Computed values

1. vitreous SrTiO₃, reaction Sr-O + H2O → Sr-OH + H-O of one molecule with one Sr-O bond, at one 2.63 Å bond picked for a low transition state, with the attacked Sr bonded to 7 O, and the leaving O to 1 Ti and 3 Sr at angles of 90°, 118° and 145° to the bond, in the product: r2SCAN+rVV10 (remark: a learned potential made the glass; other bonds change too; the attacked bond doesn't fully break) distance from the attacked Sr to the leaving O 2.69 Å, distance from the attacked Sr to the molecule's O 2.62 Å, distance from the molecule's O to the transferred H 1.53 Å, distance from the leaving O to the transferred H 1.03 Å